First-principles data

formula & symmetry & system & method & remark & result \\
\hline
silicon dioxide (SiO$_2$) & P3$_1$21 & α-quartz type, equibiaxial tensile strain in the (11$\bar{2}$0) plane, relaxed along the plane normal & RPBE & past the peak, where the crystal may have given way & average biaxial true stress at 22.5% equibiaxial strain 31.5 GPa \\
carborundum (SiC) & P6$_3$mc & polytype 4H, balanced biaxial tensile strain parallel to (10$\bar{1}$0), thickness free to relax & RPBE & - & average biaxial true stress at 0.8% equibiaxial strain 4.06 GPa; average biaxial true stress at 2% equibiaxial strain 9.71 GPa; average biaxial true stress at 4% equibiaxial strain 18.0 GPa; average biaxial true stress at 6% equibiaxial strain 24.9 GPa; average biaxial true stress at 8% equibiaxial strain 30.4 GPa; average biaxial true stress at 10% equibiaxial strain 34.8 GPa \\
gallium(III) arsenide (GaAs) & F$\bar{4}$3m & biaxial tension, ε$_{xx}$ = ε$_{yy}$, σ$_{zz}$ = 0, z ⊥ (100) & DFT (PBEsol) & - & average biaxial true stress at 12% equibiaxial strain 8.62 GPa; average biaxial true stress at 14% equibiaxial strain 9.09 GPa; average biaxial true stress at 16% equibiaxial strain 9.26 GPa; average biaxial true stress at 18% equibiaxial strain 9.14 GPa; average biaxial true stress at 20% equibiaxial strain -6.42 GPa \\
tantalum metal (Ta) & Im$\bar{3}$m & biaxial tension, ε$_{xx}$ = ε$_{yy}$, σ$_{zz}$ = 0, z ⊥ (111) & DFT (PBEsol) & past the first instability in r2SCAN & average biaxial true stress at 20% equibiaxial strain 34.8 GPa; average biaxial true stress at 22% equibiaxial strain 35.8 GPa; average biaxial true stress at 24% equibiaxial strain 36.2 GPa; average biaxial true stress at 26% equibiaxial strain 36.3 GPa; average biaxial true stress at 28% equibiaxial strain 36.1 GPa; average biaxial true stress at 30% equibiaxial strain 35.5 GPa \\
titanium mononitride (TiN) & Fm$\bar{3}$m & biaxial tension, ε$_{xx}$ = ε$_{yy}$, σ$_{zz}$ = 0, z ⊥ (100) & DFT (PBEsol) & past the first instability in r2SCAN & average biaxial true stress at 18% equibiaxial strain 41.5 GPa; average biaxial true stress at 20% equibiaxial strain 40.6 GPa \\
trisilicon tetranitride (Si$_3$N$_4$) & P6$_3$/m & isostructural with β-Si$_3$N$_4$, under isotropic in-plane tensile strain parallel to (10$\bar{1}$0), unconstrained in the perpendicular direction & DFT (PBEsol) & - & average biaxial true stress at 11% equibiaxial strain 36.9 GPa; average biaxial true stress at 11.5% equibiaxial strain 37.5 GPa; average biaxial true stress at 11.8% equibiaxial strain 37.7 GPa \\
copper (Cu) & Fm$\bar{3}$m & biaxial tension, ε$_{xx}$ = ε$_{yy}$, σ$_{zz}$ = 0, z ⊥ (111) & DFT (r2SCAN) & past the first instability in r2SCAN & average biaxial true stress at 12% equibiaxial strain 15.9 GPa; average biaxial true stress at 14% equibiaxial strain 15.9 GPa; average biaxial true stress at 16% equibiaxial strain 15.7 GPa; average biaxial true stress at 18% equibiaxial strain 14.9 GPa \\
MoSi2 & I4/mmm & C11b structure, in biaxial tension in (110), equal strains in the plane, free along its normal & DFT (PBEsol) & past the first instability in r2SCAN & average biaxial true stress at 10% equibiaxial strain 31.6 GPa; average biaxial true stress at 12% equibiaxial strain 33.5 GPa; average biaxial true stress at 14% equibiaxial strain 34.5 GPa; average biaxial true stress at 16% equibiaxial strain 34.2 GPa; average biaxial true stress at 18% equibiaxial strain 32.4 GPa \\